Calculated properties

Ca2NiIr3Ge4 (space group P-4m2) by DFT (r2SCAN) → field gradient Vzz (Ca) 1.41 ×10²¹ V/m², field gradient's asymmetry (Ca) 0.29, quadrupole coupling size (Ca) 1.39 MHz, highest NQR line (Ca) 0.296 MHz, field gradient Vzz (Ni) -2.13 ×10²¹ V/m², field gradient's asymmetry (Ni) 0.00
DyPtAl (space group Pnma) by DFT (r2SCAN) → field gradient Vzz (Al) -1.15 ×10²¹ V/m², field gradient's asymmetry (Al) 0.66, quadrupole coupling size (Al) 4.08 MHz, highest NQR line (Al) 1.14 MHz
Np(BH₄)₃ (space group Fm3̄c) by DFT (r2SCAN) → field gradient Vzz (Np) 0.00 ×10²¹ V/m², field gradient Vzz (B) -0.23 ×10²¹ V/m², field gradient's asymmetry (B) 0.00, quadrupole coupling size (B) 0.228 MHz, highest NQR line (B) 0.114 MHz, field gradient Vzz (H) 1.69 ×10²¹ V/m²
CaLaFe₂Ge₄ (space group P1) by DFT (r2SCAN) → field gradient Vzz (Ca) 0.37 ×10²¹ V/m², field gradient's asymmetry (Ca) 0.64, quadrupole coupling size (Ca) 0.364 MHz, highest NQR line (Ca) 0.075 MHz, field gradient Vzz (La) -2.38 ×10²¹ V/m², field gradient's asymmetry (La) 0.42
Ba2SrZn2 (space group P4/mbm) by DFT (r2SCAN) → field gradient Vzz (Sr) 4.12 ×10²¹ V/m², field gradient's asymmetry (Sr) 0.00, quadrupole coupling size (Sr) 30.4 MHz, highest NQR line (Sr) 5.06 MHz, field gradient Vzz (Zn) 3.13 ×10²¹ V/m², field gradient's asymmetry (Zn) 0.58
Hf₆RuTe₂ (space group P6̄2m) by DFT (r2SCAN) → field gradient Vzz (Ru) 16.5 ×10²¹ V/m², field gradient's asymmetry (Ru) 0.00, quadrupole coupling size (Ru) 184 MHz, highest NQR line (Ru) 55.1 MHz, field gradient Vzz (Te) -11.2 ×10²¹ V/m², field gradient's asymmetry (Te) 0.00
BaY₂PdSe₄ (space group Cmcm) by r2SCAN+rVV10 → field gradient Vzz (Ba) 5.74 ×10²¹ V/m², field gradient's asymmetry (Ba) 0.07, quadrupole coupling size (Ba) 32.8 MHz, highest NQR line (Ba) 16.4 MHz, field gradient Vzz (Y) 2.31 ×10²¹ V/m², field gradient's asymmetry (Y) 0.87
C₂H₆ClCuN₇ (space group P2₁/c) by r2SCAN+rVV10 → field gradient Vzz (Cu) -9.79 ×10²¹ V/m², field gradient's asymmetry (Cu) 0.17, quadrupole coupling size (Cu) 52.1 MHz, highest NQR line (Cu) 26.2 MHz, field gradient Vzz (Cl) 33.1 ×10²¹ V/m², field gradient's asymmetry (Cl) 0.10